Computed values

formula  symmetry  method  remark  result
V3SnN  Cmcm  DFT-r2SCAN  -  plasma frequency 2.25 eV; rms Fermi velocity 2.40 ×10⁵ m/s; resistivity times mean free path 25.7 ×10⁻¹⁶ Ω m²; lowest plasma frequency 0.99 eV; highest plasma frequency 3.35 eV; resistivity times mean free path along best axis 12.0 ×10⁻¹⁶ Ω m²
BiCuOSe  P4/nmm  DFT-r2SCAN  -  field gradient Vzz (Se) 2.77 ×10²¹ V/m²; field gradient's asymmetry (Se) 0.00
SrPdAl₅  P4/mmm, #123  DFT-r2SCAN  metallic, and in good metals electrons carry most of the heat  bulk over shear modulus 1.30; longitudinal sound speed 6.11 km/s; transverse sound speed 3.76 km/s; mean sound speed 4.15 km/s; Debye temperature 459 K; minimum lattice thermal conductivity 1.0 W/(m K)
CsLiHgS₂  Cmme, #67  r2SCAN+rVV10  -  distance to the next valence band 0.00 eV